Calculated properties

- Tl2ZnF4 (I4/mmm), (100) surface, 10.3 Å film: HSE06 hybrid DFT calculated lowest direct band-gap energy E_dir 4.398 eV
- orthorhombic Ca2SrTe3(001) surface (Immm), slab thickness = 6.8 Å: vdW-DF3-opt2 calculated lowest direct band-gap energy E_dir 0.712 eV
- orthorhombic Ag2K2GeSe4 (Fddd): HSE06 hybrid DFT calculated lowest direct band-gap energy E_dir 2.136 eV
- cubic RuSr2H6 (Fm-3m): HSE06 hybrid DFT calculated lowest direct band-gap energy E_dir 3.697 eV